Computed values

According to PBEsol (partly with r²SCAN force constants) + T-matrix and Boltzmann transport, Se_C in 4H-silicon carbide (4H polytype, hexagonal (h) C site, charge +2, no free-carrier scattering, 1e20 defects/cm³, averaged over directions) (remark: the same calculation in r2SCAN missed its lab check on dopants that give free carriers; the defect's scattering is probably a little low) has a k_L (T = 300 K, boundary scattering length 20 nm) of 23.9 W/m-K, a k_L (T = 300 K, boundary scattering length 100 nm) of 49.0 W/m-K and a k_L (T = 300 K, boundary scattering length 1000 nm) of 82.5 W/m-K.

According to PBEsol (partly with r²SCAN force constants) + T-matrix and Boltzmann transport, F_O in monoclinic gallia (threefold (two octahedral Ga neighbors) O site, charge +1, no free-carrier scattering, averaged over directions) (remark: the same calculation in r2SCAN missed its lab check on dopants that give free carriers; the defect's scattering is probably a little low) has a lattice heat conductivity for 1 × 10¹⁷ defects per cubic centimetre at 300 K of 17.0 W/m-K, a lattice thermal conductivity at 300 K for a defect concentration of 1 × 10¹⁸ cm⁻³ of 17.0 W/m-K, a κ_L at 300 K with 1 × 10¹⁹ defects/cm³ of 16.9 W/m-K, a lattice thermal conductivity κ_L (300 K, 1e20 defects/cm³) of 16.0 W/m-K and a lattice thermal conductivity κ_L (300 K, 1e21 defects/cm³) of 12.0 W/m-K.